low-density non-crystalline InGaZnO4 (mass density 5.53 g/cm³), Ga atom (bonded to 4 O at 1.78 to 1.90 Å), quenched structure 7, no defects; r²SCAN (remark: such values missed their lab check; a learned potential made the glass); quadrupole coupling C_Q of ⁷¹Ga: -15.4 MHz; field-gradient asymmetry η: 0.49